Simulation summary

compound  symmetry  system  method  calculated bandgap energy [eV]
Bi₃GaS₃Te₂Se  Pm  -  r2SCAN+rVV10  0.98
Zr₂PdSi₂ (1 0 0) surface  Immm  film thickness 7.6 Å  HISS  0.00
RbAuSe  Cmcm  (100) surface, 10.1 Å film  PBEsol  1.70
TiIr₂  Pnma  -  v2-sregTM  0.00
CsK₅H₄F₂  C2/m  -  r2SCAN+D3(BJ)-ATM+SOC  3.90
Rh₅In₆ (0 0 1) surface  Immm  film thickness 6.8 Å  r2SCAN+SOC  0.00
CsMgTlTe₂  C2/m  -  r2SCAN  1.73
RhNi2Te6  P-31m  (11-20) surface, 6.7 Å film  PBEsol  0.00
NbMo₆ (101̄1) surface  R3̄m  film thickness 7.6 Å  r2SCAN  0.00
AgCu₇  P4/mmm  -  r2SCAN  0.00
Pd₈Au₃  C2/m  -  HSE06  0.00
RbTlI₂  R3̄m  -  M08-SO  5.40